First-principles data

r²SCAN predicts that BaCa9Ir20 (P-3m1) has a formation enthalpy of -0.49 eV per atom.
r²SCAN predicts that the scandium tungsten carbide ScWC<sub>2</sub> (P6<sub>3</sub>/mmc) has a formation enthalpy of -0.46 eV per atom.
r²SCAN predicts that zinc pyroarsenate (Zn<sub>2</sub>As<sub>2</sub>O<sub>7</sub>) (Fdd2) has a formation enthalpy of -1.48 eV per atom.
r²SCAN predicts that intermetallic TaNiPt (Pmmn) has a formation enthalpy of -0.52 eV per atom.
r2SCANh predicts that KNaGe<sub>2</sub>O<sub>5</sub> (P2<sub>1</sub>/c) has a formation enthalpy of -1.91 eV per atom.
r2SCAN+U gives the strontium ruthenium oxide Sr<sub>3</sub>Ru<sub>4</sub>O<sub>16</sub> (P-4) a formation enthalpy of -1.41 eV per atom.
HSE06 predicts that AgIn(SO<sub>4</sub>)<sub>2</sub> (C2/m) has a formation enthalpy of -1.35 eV per atom.
revTPSS gives Pd2Cu (P-3m1) a formation enthalpy of -0.05 eV per atom.